- clean ruthenium (0001) surface, reaction [CHO2]* + Hf(NMe2)4 → NMe2* + [CHO2]Hf(NMe2)3* (Hf(NMe2)4 = tetrakis(dimethylamido)hafnium) at a full inhibitor layer of HCOOH (bound by HCOOH → CHO2* + ½ H2; 7.6 per nm²), 1.57 nm² periodic slab model: r2SCAN+rVV10 (remark: not checked against measurements; an inhibitor lifts off the surface, over an unknown barrier; includes a rearrangement of the surface) ETS − E(separated reactants) 1.34 eV, activation energy Ea referenced to the adsorbed state 2.32 eV
- adsorbate-free Rh(111), F atom (bonded to 3 Rh of the surface) of reacted SF6 (split into F3S (on Rh) and 3 × F (on Rh)), coverage = 1.01/nm2: r2SCAN+rVV10 (remark: other products may be lower) shortest F(adsorbate)–Rh(surface) bond length 2.20 Å, distance from F to the farthest surface Rh atom bonded to it 2.23 Å, height above the topmost non-hydrogen atom of the adsorbate-free surface 1.6 Å
- Si-doped t-Hf0.5Zr0.5O2 (P42/nmc, 6.25% Si on cation sites), fully relaxed, single Hf15Zr15Si2O64 SQS: HSE06 (remark: not checked against measurements; the tetragonal cell is distorted, and is tetragonal only on average) short lattice constant of the pseudocubic cell 5.044 Å, intermediate pseudocubic lattice parameter 5.066 Å, longest pseudocubic axis 5.207 Å
- the aqueous cleavage of the Ge-Si bond of GeH2(SiH3)-SiH3 (a cluster model of SiGe) by HF, 3 further explicit waters, etchant at 1 mol/L, direct path with no adduct: ωB97M-V/C-PCM//B3LYP-D4 (remark: this method missed its lab check; the change with temperature is unreliable; ωB97M-V's barriers for Ge and SiGe are far above those from measured etch rates) per-bond log10 TST rate (rate in s⁻¹) for 1 M etchant at T = 80 °C -15.3
- adsorbed layer of O atoms on Pt(111), periodic surface cell of 1.29 square nanometres: optB88-vdW//rev-vdW-DF2 mean formation energy per adsorbate at 0.8 per nm², against O2(g) -1.34 eV, mean formation energy per adsorbate at 2.3 per nm², against O2(g) -1.29 eV, mean formation energy per adsorbate at 4.7 per nm², against O2(g) -1.15 eV, mean formation energy per adsorbate at 7.0 per nm², against O2(g) -0.99 eV, mean formation energy per adsorbate at 9.3 per nm², against O2(g) -0.81 eV, mean formation energy per adsorbate at 14.8 per nm², against O2(g) -0.26 eV
- Mn-decorated coherent Rh(111)/Ru(0001) interface, occupying the Rh lattice site 1.1 Å from the boundary plane, 0.75 nm² of interface per impurity atom, 1:1 surface cell coincidence, in-plane misorientation 0°, Ru slab strained by -0.6% and -0.6%: r²SCAN (remark: not checked against measurements; an idealized interface, with no sites tried inside the Ru) segregation energy relative to a substitutional site in bulk Rh (negative = favorable segregation) 0.29 eV
- Ba4Zr3O10 in the Ruddlesden-Popper structure, I4/mmm symmetry, under stress-free conditions: r2SCAN+rVV10 (remark: not checked against measurements) average Ba bond length 2.914 Å, min. Ba bond length 2.627 Å, effective co-ordination number of barium 10.3, largest barium shift from the ideal position 0.06 Å, average Zr bond length 2.099 Å, min. Zr bond length 2.089 Å
- amorphous InGaZnO_x (In/Ga/Zn molar ratio 2/1/1), O atom (bonded to 4 In; 2.96 Å from the defect) at interstitial H (charge -1; as a hydroxyl; nearest metals Ga at 2.4 Å, In at 2.7 Å, In at 2.7 Å, In at 2.8 Å and In at 2.8 Å): r²SCAN (remark: not checked against measurements; a learned potential made the glass; metals trap two of the electrons, and in HSE06 such forms are almost never as stable as charge +1; without the cell's charged background, about 0.2 eV higher per unit of positive charge; with the core hole its sign may differ) initial-state chemical shift of the O 1s binding energy from its mean in the defect-free film -0.35 eV, O 1s binding energy shift in the initial-state approximation, relative to the same atom without the defect -0.29 eV
- Si(nPr)Cl3 adsorbed on hydroxylated anatase TiO2(001), with 4.7 terminal OH per nm², molecular adsorbate, areal density 0.78 nm⁻²: rev-vdW-DF2//r2SCAN+rVV10 (remark: not checked against measurements; the real surface's reconstruction is left out) ΔE_ads (negative means binding) -0.51 eV
- α-GeTe, Hf_Ge, chemical potentials referenced to the elemental phases: rev-vdW-DF2 with HSE06 band edges (remark: not checked against measurements) ΔHf (EF = E_VBM + Eg/2) -0.56 eV, most stable charge state with the Fermi level at midgap 2 e
- adsorbate-free Ir(111), C atom (in C10H8Ru; bonded to 2 C and Ru, and to Ir of the surface; one of 2 alike) of reacted RuCp2 (split into C10H8Ru (on Ir) and 2 × H (on Ir)), coverage = 0.98/nm2: PBEsol ΔSCF on r2SCAN+rVV10 geometries (remark: not checked against measurements; other products may be lower) C 1s core-electron binding energy shift (ΔCEBE) from C attached to H, 2 C and Ru in an isolated RuCp2 molecule after adding the work function of the surface without adsorbate -0.08 eV
- reaction CCl2I2(g) + e⁻ → CClI2⁺(g) + Cl(g) + 2e⁻: B2GP-PLYP-D3(BJ)//ωB97X-D3(BJ) (remark: this method's mean absolute error is over its lab check's limit) minimum energy thermochemically required for the reaction at 0 K 10.31 eV